compound  space group  case  functional  result
Ni2CuSb  Fm-3m  (110) surface, 8.3 Å film  r2SCAN+rVV10  WF 4.72 eV
Hg5BiTe6  P1  close pair  PET-OMAD-S (machine-learned potential)  defect pairing energy (negative when pairing is favourable) -0.185 eV